DFT results

When a neutral Sc atom interacting with a neutral Co atom in vacuum (lowest electronic state found, relative to the separate atoms) is calculated with scalar-relativistic r²SCAN (remark: not checked against measurements; r2SCAN's free Co atom has a configuration that isn't the lowest in CCSD(T)), the interaction energy at a separation of 1.4 Å is 1.302 eV, the interaction energy at a separation of 1.5 Å is -1.220 eV and the interaction energy at a separation of 1.6 Å is -2.419 eV.
When a neutral Se atom interacting with a neutral Pt atom in vacuum (lowest electronic state found, relative to the separate atoms) is calculated with scalar-relativistic Hartree-Fock (remark: not checked against measurements), the interaction energy at a separation of 0.8 Å is 557.0 eV, the interaction energy at a separation of 0.9 Å is 344.8 eV and the interaction energy at a separation of 1 Å is 215.7 eV.
When a neutral Nb atom interacting with a neutral Sn atom in vacuum (lowest electronic state found, relative to the separate atoms) is calculated with scalar-relativistic CCSD(T) (remark: not checked against measurements), the interaction energy at a separation of 1.1 Å is 156.9 eV, the interaction energy at a separation of 1.2 Å is 105.4 eV, the interaction energy at a separation of 1.3 Å is 71.01 eV, the interaction energy at a separation of 1.4 Å is 47.24 eV, the interaction energy at a separation of 1.5 Å is 31.13 eV and the interaction energy at a separation of 1.6 Å is 20.30 eV.
When an isolated pair of neutral Ga and Ge atoms (lowest electronic state found, relative to the separate atoms) is calculated with scalar-relativistic Hartree-Fock (remark: not checked against measurements), the interaction energy at a separation of 0.6 Å is 869.2 eV, the interaction energy at a separation of 0.7 Å is 508.6 eV, the interaction energy at a separation of 0.8 Å is 300.5 eV, the interaction energy at a separation of 0.9 Å is 173.3 eV, the interaction energy at a separation of 1 Å is 104.3 eV and the interaction energy at a separation of 1.1 Å is 65.28 eV.
We ran scalar-relativistic MP2 on an isolated pair of neutral N and Ta atoms (lowest electronic state found, relative to the separate atoms) (remark: not checked against measurements; lacks spin-orbit coupling, which matters here) and found that its interaction energy at a separation of 1.4 Å is -3.895 eV and its interaction energy at a separation of 1.5 Å is -6.325 eV.
When a neutral Ga atom interacting with a neutral Y atom in vacuum (lowest electronic state found, relative to the separate atoms) is calculated with scalar-relativistic r²SCAN (remark: not checked against measurements), the interaction energy at a separation of 0.7 Å is 586.5 eV, the interaction energy at a separation of 0.8 Å is 345.1 eV, the interaction energy at a separation of 0.9 Å is 215.2 eV, the interaction energy at a separation of 1 Å is 139.1 eV, the interaction energy at a separation of 1.1 Å is 91.43 eV and the interaction energy at a separation of 1.2 Å is 60.48 eV.
When a neutral Fe atom interacting with a neutral Au atom in vacuum (lowest electronic state found, relative to the separate atoms) is calculated with scalar-relativistic Hartree-Fock (remark: not checked against measurements), the interaction energy at a separation of 1.4 Å is 31.69 eV, the interaction energy at a separation of 1.5 Å is 20.59 eV, the interaction energy at a separation of 1.6 Å is 13.22 eV, the interaction energy at a separation of 1.8 Å is 5.013 eV, the interaction energy at a separation of 2 Å is 1.333 eV and the interaction energy at a separation of 2.2 Å is -0.258 eV.
We ran scalar-relativistic CCSD(T) on a neutral Rb atom interacting with a neutral Sb atom in vacuum (lowest electronic state found, relative to the separate atoms) (remark: not checked against measurements) and found that its interaction energy at a separation of 0.9 Å is 364.4 eV, its interaction energy at a separation of 1 Å is 236.7 eV, its interaction energy at a separation of 1.1 Å is 159.3 eV, its interaction energy at a separation of 1.2 Å is 109.6 eV, its interaction energy at a separation of 1.3 Å is 76.22 eV and its interaction energy at a separation of 1.4 Å is 53.16 eV.